We ran vdW-DF-C09 on Y3Sc3FeSb2 (Amm2) (uniaxial ε_[010] = +2%, ε_⊥ = 0) and found that its theoretical band gap is 0.00 eV.
We ran HSE06@PBE on Be4Se3S (P-43m) (under biaxial strain of -3% in the (111) plane, other dimensions fixed) and found that its theoretical band gap is 3.20 eV.
We ran HSE06@PBE on PbSi5N8 (R-3m) (+1.5% biaxial strain in the (0001) plane) and found that its theoretical band gap is 2.15 eV.
We ran WC on InHgO (P4/mmm) and found that its theoretical band gap is 0.00 eV.